Calculated properties

| formula | symmetry | system | theory | calculated Eg^dir [eV] |
|---|---|---|---|---|
| ReSTe | F-43m | -1.5% uniaxial strain along [110] | SCAN0 | 1.703 |